Formula  Symmetry  Case  Method  Remark  Result  observed
orthorhombic HgPo3Th  Cmcm  -  r²SCAN+rVV10  -  volume 34.8 Å³/atom  -
α-NaOH  Cmcm  -  r²SCAN+D3  -  energy of formation -1.47 eV/atom  formation enthalpy = -425.61 kJ/mol (298.15 K)
trigonal Cl6Cs2MnNi  P-3m1  -  r²SCAN+U+rVV10  the magnetic order is undecided  net moment 0.00 μB/atom  -
monoclinic Cs2NiO6Rh  C2/c  -  r²SCAN+U  -  energy of formation -1.10 eV/atom  -
Tl3ScO3  P21/m  -  r²SCAN+rVV10  -  volume 18.4 Å³/atom  -
monoclinic AlB2LuO6  C2/c  -  DD-RSH-CAM with spin-orbit coupling  -  computed excess of the least direct gap over the band gap by DD-RSH-CAM 0.19 eV  -
tetragonal Cl4K3NTc  P4/mmm  -  r²SCAN+rVV10  -  net moment 0.00 μB/atom  -
half-Heusler TiCoSb  F-43m  start: r²SCAN  GW (G₀W₀@r²SCAN)  -  computed band gap 1.33 eV  -
tetragonal ErIr4ScSi4  P4mm  -  PBE  -  shear modulus 56 GPa; Young's modulus 153 GPa  -
monoclinic CuPZr2  P2_1/m  -  PBEsol  -  energy of formation -0.93 eV/atom  -
rhombohedral Ca2Na13P3U2  R-3m  -  r2SCAN  -  density 2.22 g/cm³; energy above competing phases 39 meV/atom; cohesive energy 2.37 eV/atom; states at Fermi level 0.46 per eV per atom  -
hexagonal F6LuY  P-6  -  r2SCAN  -  net moment 0.00 μB/atom  -